Calculated properties

1. adsorbate-free β-Si3N4(0001), surface Si atom (bonded to 3 N and H; 0.4 Å below the adsorbate-free surface's top heavy atom; one of 3 alike) beside intact adsorbed trisilylamine, θ = 0.67 nm⁻²: r²SCAN ΔSCF on r²SCAN+rVV10 geometries (remark: its lab check passed, but had no case like this; the surface is metastable, as it has a lower form; at best metastable, as a reacted form is lower) EB(Si 2p3/2) (adsorbate-free surface E_vac = 0, calibrated to one experimental line) 106.97 eV, XPS chemical shift of Si 2p3/2 from the substrate component 0.16 eV, Si 2p3/2 initial-state shift vs. the substrate line 0.30 eV, final-state term of ΔEB(Si 2p3/2) relative to the substrate peak -0.14 eV